First-principles data

PtPd2TiSi3Ge (space group Pm); PET-OMAD-S (machine-learned potential); energy of formation: -0.55 eV per atom
(110) CsCl-type AgLi surface, 8.9 Å thick film; PBEsol; density of states within about 0.2 eV of the Fermi level: 0.313 states/eV per atom
Bi3SbSe3Te3 (space group Pm), nanosheet, 2-layer stack; HSE06; calculated smallest direct gap: 0.760 eV
Sn3PbO4 (space group P4mm), nanosheet, 3-layer stack; PBE+D3(BJ); mean distance to the nearest neighbour: 2.242 Å; height between the outermost atoms: 12.28 Å; mean spacing of the layers: 4.913 Å
SnGeCSi2 (space group Cm); PBEsol; energy of formation: 0.36 eV per atom
Hf4CN3 (space group Cmmm), neutral missing carbon atom (VC), supercell of 32 atoms; PBEsol; density of states within about 0.4 eV of the Fermi level: 0.291 states/eV per atom
wurtzite MgO, neutral oxygen self-interstitial (O(i)), supercell of 36 atoms; HSE06@PBE; calculated widest gap near the Fermi level: 5.082 eV; calculated gap between filled and empty levels: 5.082 eV [observed: undoped MgO (rocksalt, Fm-3m): band gap 7.5 eV (approximate value)]
(100) orthorhombic RuB2 surface, 14.2 Å thick film; PBE (remark: doubtful: it includes the strain energy of another functional's geometry); surface energy: 2.56 J/m²
ilmenite FeTiO3 (space group R-3); PBEsol; density of states within about 0.4 eV of the Fermi level: 0.387 states/eV per atom; spin polarisation near the Fermi level: -99.58 %; largest spin moment on one atom: 3.542 μB [observed: ordered moment 4 μB (ilmenite, for Fe)]
MgZn2O3 (space group C2), (100) surface, 9.7 Å film; PBE; ionization potential: 5.56 eV
TiSnO4 (space group I-4m2), (100) surface, 3.8 Å film; PBEsol; ionization potential: 7.77 eV
(001) TcAgO4 surface (space group I41/a), 5.5 Å thick film; LDA; surface energy: 0.37 J/m²
AlH3 (space group Pnnm), neutral missing aluminum atom (VAl) (site 1 of 2), supercell of 48 atoms; PBE; net spin moment of the cell: 1 μB; largest spin moment on one atom: 0.113 μB
ZnCuS2 (space group P3m1), substitutional phosphorus on the sulfur site (PS) (next to 1 Cu and 3 Zn), 25% P-doped, under +2% (0001) epitaxial strain; WC; density of states within about 0.4 eV of the Fermi level: 0.664 states/eV per atom
Mo2VTiO8 (space group P-1); PBEsol; volume: 10.5 Å³ per atom
(001) anatase-type ZrO2 surface (space group I41/amd), 5.4 Å thick film; rigid-ion Morse (force field); surface energy: 1.69 J/m² [observed: ZrO2 (monoclinic, P21/c): mean surface energy 3.4 J/m² (surface enthalpy, anhydrous surface, averaged over facets, calorimetry on nanoparticles)]